First-principles data

At the HSE06 on r2SCAN geometries level, an O atom (bonded to 2 In and 2 Ga; 3.31 Å from the defect) at an O vacancy (charge 0; the missing O was bonded to 2 In, 1 Ga and 1 Zn; nearest metals In at 2.1 Å, Zn at 2.2 Å, In at 2.3 Å, Ga at 2.4 Å and Zn at 3.3 Å) in amorphous InGaZnO4 (remark: such values missed their lab check; a learned potential made the glass) shows a quadrupole coupling C_Q of ¹⁷O of -2.97 MHz.